Compound; Space group; Method; Remark; Result; measured
FeP4; P21/c; r²SCAN; -; "D_calc 4.18 g/cm^3; energy relative to competing phases 66 meV atom⁻¹; cohesive energy Ec 3.93 eV atom⁻¹"; FeP4 (monoclinic, P21/c): density 4.13 g/cm³ (298 K, X-ray density)
NaGe; Cmcm; GGA-PBEsol; -; square-wire resistivity ρ (w = 8 nm, T = 300 K) 25.7 μΩ cm; -
Dy4Rh5Bi4; P-43m; r²SCAN; -; E_f -0.79 eV atom⁻¹; -
Cu2BeSiS4; I-4; r²SCAN; -; E_f -0.74 eV atom⁻¹; -
filled skutterudite LaRu4P12; -; r²SCAN; -; volume per atom 15.5 A^3/atom; -
Ba5Ge3; I4/mcm; r²SCAN; -; root-mean-square band velocity at EF 2.86 10⁵ m/s; -
BaAuSb; P63/mmc; r²SCAN; -; "D_calc 8.06 g/cm^3; cohesive energy Ec 3.75 eV atom⁻¹; N(EF) 0.03 per eV per atom"; -
KYTe2; R-3m; r2SCAN+rVV10, averaged at 300 K; -; average effective mass of holes 0.53 m0; -
TlLa2CuSe4; Cmcm; r2SCAN+rVV10; -; net magnetization 0.00 μB per atom; -
Na2CaSiO4; I-4; r²SCAN; -; static εr 6.2; -
KNaB2O4; R32; r2SCAN, of the electrons alone, at long wavelengths; -; "index of refraction 1.530; birefringence Δn 0.105"; -
ZrPS; P4/nmm; r²SCAN; -; E_f -1.41 eV atom⁻¹; -
Sr2PtAgP2; Pmma; r2SCAN+rVV10; -; "D_calc 6.69 g/cm^3; energy relative to competing phases 24 meV atom⁻¹; cohesive energy Ec 4.42 eV atom⁻¹; N(EF) 0.16 per eV per atom"; -
LiCoF4; Cmmm; HSE; -; net magnetization 0.00 μB per atom; -
RbLuHfO4; P2/m; HSE; -; calculated bandgap energy 5.69 eV; -
Zr2SnO5; P21/c; r2SCAN with independent particles and HSE06's gap, where absorption reaches 1 per μm; by direct transitions alone, 0.26 eV above the indirect gap; photon energy at which the absorption coefficient reaches 1 μm⁻¹ 3.36 eV; -
chalcopyrite NaPN2; I-42d; r2SCAN+rVV10; -; net magnetization 0.00 μB per atom; -
Zr2Te4O11Cl2; P-1; r²SCAN; -; electronic dielectric constant 4.38; -
RbHfF5; Cmce; r²SCAN; -; "electronic dielectric constant 2.29; lowest zone-centre optical mode frequency 35 1/cm; highest optical phonon frequency for q → 0 including the nonanalytic term 625 1/cm"; -
rhombohedral CsGeBr3; -; r2SCAN+rVV10; -; "min. optical phonon freq. 38 1/cm; highest optical phonon frequency for q → 0 including the nonanalytic term 210 1/cm; summed width of the hyperbolic frequency windows 49 1/cm; lowest polar transverse optical phonon frequency ωTO 38 1/cm"; -
beta-PdH; -; the RPA on formation and cohesion (on PBEsol's orbitals); -; "RPA-calculated E_form 0.00 eV atom⁻¹; atomisation energy per atom within the random phase approximation (RPA) 2.94 eV atom⁻¹"; cohesive energy 3.29 eV per atom
cubic perovskite KCaH3; -; HSE06+D3; -; E_f -0.49 eV atom⁻¹; -
CsGaS2-mC16; -; r²SCAN; -; "D_calc 3.51 g/cm^3; energy relative to competing phases 12 meV atom⁻¹; cohesive energy Ec 3.61 eV atom⁻¹"; -
Y2Pt; Pnma; r²SCAN; -; root-mean-square band velocity at EF 2.51 10⁵ m/s; -